formula, symmetry, system, functional, remark, result
strontium magnesium oxide SrMg2O3, Immm, at the lattice parameters of BaMg2O3, TM, -, direction-averaged hole mass m_h (harmonic mean) 0.893 mₑ
R-niobia, -, -1.2% uniaxial strain parallel to [001], DFT (r2SCAN), -, direction-averaged hole mass m_h (harmonic mean) 1.909 mₑ; strain energy 1.627 meV atom⁻¹; applied uniaxial stress (σ > 0 for tension) -2.877 GPa
aluminium arsenate (AlAsO4), P1, -, DFT (r2SCAN), doubtful, direction-averaged hole mass m_h (harmonic mean) 5.117 mₑ
lutetium aluminum oxide Lu3AlO6, Cmc21, ε_biax = +2.4% in the (100) plane, DFT-PBEsol, doubtful, direction-averaged hole mass m_h (harmonic mean) 1.597 mₑ
GeH3BCl5NSi, P21/m, at 2 GPa, rVV10, -, direction-averaged hole mass m_h (harmonic mean) 2.022 mₑ
scandium aluminum telluride ScAlTe3, Cmc21, -, r2SCAN+rVV10, -, direction-averaged hole mass m_h (harmonic mean) 0.334 mₑ
In3GaP4, Amm2, +2.25% biaxial strain in the (001) plane, GLLB-SC, -, direction-averaged hole mass m_h (harmonic mean) 0.193 mₑ
strontium tin sulfide Sr3SnS4, Pm-3m, -, DFT-PBEsol, -, direction-averaged hole mass m_h (harmonic mean) 0.052 mₑ; VRH shear modulus G 31.99 GPa; E_VRH 80.49 GPa; c11 129.7 GPa; c12 18.33 GPa